Simulation summary

| compound | symmetry | method | result | experiment |
|---|---|---|---|---|
| BaIrTe3 | P21/c | r²SCAN | cell volume per atom 34 A^3/atom | - |
| FeInIrS5 | P2/m | r2SCAN+rVV10 | cell volume per atom 19 A^3/atom | - |
| Ti2Co3IrIn2 | Pn-3m | GGA-PBEsol | highest magnetic moment on any atom 0.78 μ_B; magnetization 0.21 T; abs((N_↑ − N_↓)/(N_↑ + N_↓)) at E_F 88 %; energy of the lowest non-ferromagnetic order relative to the ferromagnetic state 6 meV per magnetic atom | - |
| Mn3RhH | Ama2 | r²SCAN | bulk modulus 115 GPa | - |
| W2Mo9MnC6 | Cm | r²SCAN | G-modulus 148 GPa; Young modulus 380 GPa | - |
| AgGaS2 | R-3m | r²SCAN | formation energy from the elements -0.5 eV per atom | AgGaS2 (I-42d): formation enthalpy -302.8 kJ/mol (298 K, EMF) |
| SrTiInSi2 | P4/nmm | r²SCAN | cell volume per atom 22 A^3/atom | - |
| Ni2PdSnO5 | Pm | r2SCAN+U+rVV10 | cell volume per atom 11 A^3/atom | - |